Simulation summary

DFT-HSE06 run on YRh2GaSi (space group P4/nmm, #129) finished: N(E) within ~0.4 eV of E_F = 0.455 states/eV per atom
HISS run on Pt2Cu3 (space group Pm, #6) finished: N(E) within ~0.4 eV of E_F = 0.323 states/eV per atom
DFT-PBEsol run on RuCoCu2Al6 (space group P3m1, #156), neutral Al vacancy (site 4 of 6), 40-atom cell finished: N(E) within ~0.4 eV of E_F = 0.415 states/eV per atom
DFT-r2SCAN run on Sr6NbO8 (space group Fm-3m, #225) finished: N(E) within ~0.4 eV of E_F = 0.439 states/eV per atom
SG4 run on Ta2NbC3 (space group P-3m1, #164), neutral Nb vacancy, 48-atom cell finished: N(E) within ~0.4 eV of E_F = 0.308 states/eV per atom
r2SCAN+SOC run on CoPt3Al4 (space group Im-3m, #229) finished: N(E) within ~0.4 eV of E_F = 0.283 states/eV per atom, highest spin moment of any atom = 1.540 μ_B, max. abs. orbital moment on a single atom = 0.038 μ_B, enthalpy of mixing ΔH_mix from the Pm-3m end members CoAl and PtAl = -18.01 meV/atom
r2SCAN+D3(BJ)-ATM run on TiAl2 (space group Cmmm), Ag substituting for Ti, 12.5% Ag finished: N(E) within ~0.4 eV of E_F = 0.427 states/eV per atom
DFT-r2SCAN run on Ir2Co (space group C2/m, #12), Mn at the Co position, 25% Mn finished: N(E) within ~0.4 eV of E_F = 0.982 states/eV per atom, near-E_F spin polarization = 1.50 %, total spin moment per cell = 9.858 μ_B, highest spin moment of any atom = 3.524 μ_B
DFT-PBEsol run on LaPdAl11 (space group C2/m, #12) finished: N(E) within ~0.4 eV of E_F = 0.439 states/eV per atom
DFT-HSE06 run on Zr6AlGaP (space group P-6) finished: N(E) within ~0.4 eV of E_F = 0.654 states/eV per atom, G_Hill = 70.98 GPa, aggregate Young's modulus Y (VRH) = 179.0 GPa, highest zone-center phonon frequency of the computed cell = 374.0 cm⁻¹, enthalpy of mixing ΔH_mix from the P-62m end members Zr6Al2P and Zr6Ga2P = 2.008 meV/atom, Poisson's ratio (Hill) = 0.261
DFT-HSE06 run on CoSn2 (space group I4/mcm) finished: N(E) within ~0.4 eV of E_F = 0.318 states/eV per atom
DFT (LDA) run on CuSbTe (space group P213), I substituting for Te, 1 in 8 finished: N(E) within ~0.4 eV of E_F = 0.532 states/eV per atom